Computed values

HSE06+D3(BJ) run on monoclinic C₁₆H₈F₂N₂S₂ in P2₁/c finished: computed Eg (direct) = 0.933 eV, directionally averaged hole effective mass (harmonic mean) = 1.186 m_0
LDA run on rhombohedral P in R3̄m, at 4 GPa finished: computed Eg (direct) = 1.656 eV; vs measured: P (black phosphorus, Cmce) at ambient pressure: band gap 0.31 eV (single crystal, direct, bulk)
CAM-B3LYP run on orthorhombic IF₅ in Cmc2₁, at 1 GPa finished: computed Eg (direct) = 9.561 eV
HSE06 run on monoclinic Cd₃SbCl₃ in Pm finished: computed Eg (direct) = 1.324 eV